First-principles data

compound; space group; method; remark; electron effective mass m* [mₑ]
KLiWO4; I-4; TASK; doubtful; 5.88
rhombohedral Mg5ZnSSe5; R3, #146; r²SCAN; -; 0.21